DFT results

- magnesium copper indium telluride (MgCuInTe<sub>3</sub>) (space group Cm): N12 hole mass (harmonic mean over directions) 0.227 m_e
- BiTaO4 (space group P2/c): PBEsol hole mass (harmonic mean over directions) 0.882 m_e, shear modulus (Hill average) 58.31 GPa, Young's modulus (Hill average) 151.9 GPa, Poisson's ratio (Hill average) 0.303, longitudinal speed of sound in a polycrystal 4.656 km/s
- VS<sub>2</sub>H (space group R3m), +3% [1-100] uniaxial strain: r2SCAN-L hole mass (harmonic mean over directions) 1.522 m_e
- K<sub>2</sub>Pb<sub>2</sub>AsP (space group R3m): r2SCAN+rVV10 hole mass (harmonic mean over directions) 0.459 m_e
- Bi2GaSbTe6 (space group P1): r2SCAN+rVV10 (remark: doubtful) hole mass (harmonic mean over directions) 0.239 m_e
- strontium tantalum oxide (SrTa<sub>2</sub>O<sub>6</sub>) (space group P4/mmm), ε<sub>biax</sub> = +2% in the (001) plane: r²SCAN (remark: doubtful) hole mass (harmonic mean over directions) 1.515 m_e
- scheelite LuVO<sub>4</sub>, ε<sub>biax</sub> = -2.4% in the (110) plane: r²SCAN (remark: doubtful) hole mass (harmonic mean over directions) 1.856 m_e
- Ca2VInAl2S8 (space group P-42m): PBEsol (remark: doubtful: the gap is so narrow that the bands may be inverted) hole mass (harmonic mean over directions) 1.171 m_e
- LiAuF2 (space group R-3m): r2SCAN+D3(BJ) hole mass (harmonic mean over directions) 0.598 m_e
- SnBrI (space group Pnma), ε<sub>biax</sub> = +1.5% in the (001) plane, all other strains zero: rVV10 hole mass (harmonic mean over directions) 0.586 m_e, energy relative to the unstrained cell 1.851 meV/atom, mean in-plane stress, positive in tension 0.541 GPa
- Bi<sub>2</sub>OS<sub>2</sub> (space group P4/nmm), ε<sub>biax</sub> = -0.75% in the (001) plane: rev-vdW-DF2 hole mass (harmonic mean over directions) 0.201 m_e, energy relative to the unstrained cell 1.515 meV/atom, mean in-plane stress, positive in tension -1.357 GPa
- NaLiSn2Cl6 (space group R3): PBEsol hole mass (harmonic mean over directions) 1.641 m_e, shear modulus (Hill average) 4.91 GPa, Young's modulus (Hill average) 13.40 GPa, elastic constant C11 24.96 GPa, elastic constant C12 18.06 GPa
- In<sub>4</sub>Al<sub>3</sub>P<sub>4</sub>As<sub>3</sub> (space group R3m), at p = 0.5 GPa: PBEsol hole mass (harmonic mean over directions) 0.216 m_e
- Sc6AsN5 (space group P31m): LAK hole mass (harmonic mean over directions) 0.872 m_e
- lutetium indium gallium nitride (Lu<sub>2</sub>InGa<sub>2</sub>N<sub>5</sub>) (space group I4mm): r2SCAN+rVV10 hole mass (harmonic mean over directions) 0.354 m_e
- BaYLiS3 (space group P21/m): LAK (remark: doubtful) hole mass (harmonic mean over directions) 1.123 m_e